Computed values

Q: What does HSE06 on r2SCAN geometries give for an In atom (bonded to 5 O at 2.05 to 2.26 Å) in non-crystalline InGaZnO4 formed by cooling at 3 kelvin per picosecond (melt-quench model no. 3, without defects) (remark: such values missed their lab check, which had only other elements; a learned potential made the glass)?
A: The C_Q (e²qQ/h) of ¹¹⁵In is 164 MHz.

Task: estimate the HSE06 on r2SCAN geometries result for an In atom (bonded to 6 O; to 5 O without the defect; 3.32 Å from the defect) at an O vacancy (charge +2; the missing O was bonded to 3 In and 1 Zn; nearest metals In at 2.4 Å, In at 2.6 Å, Zn at 2.6 Å, In at 2.7 Å and In at 3.3 Å) in amorphous indium gallium zinc oxide with an atomic ratio of In:Ga:Zn = 4:1:1 (remark: such values missed their lab check, which had only other elements; a learned potential made the glass).
Answer: C_Q (e²qQ/h) of ¹¹⁵In 236 MHz

Task: estimate the LAK on r2SCAN geometries result for an In atom (bonded to 6 O; 3.01 Å from the defect) at interstitial H (charge -1; as H on metal; nearest metals In at 1.8 Å, In at 2.0 Å, In at 2.2 Å, In at 3.0 Å and In at 3.4 Å) in amorphous In2O3 (remark: such values missed their lab check, which had only other elements; a learned potential made the glass; usually not the lowest form at this charge; includes a lasting rearrangement of the glass; the sign means little, as η is near 1).
Answer: C_Q (e²qQ/h) of ¹¹⁵In 147 MHz

Q: What does r2SCAN with semicore states give for an In atom (bonded to 6 O at 2.13 to 2.22 Å) in amorphous indium gallium zinc oxide with an atomic ratio of In:Ga:Zn = 10:1:1 (melt-quench model no. 3, without defects) (remark: such values missed their lab check, which had only other elements; a learned potential made the glass)?
A: The C_Q (e²qQ/h) of ¹¹⁵In is 158 MHz.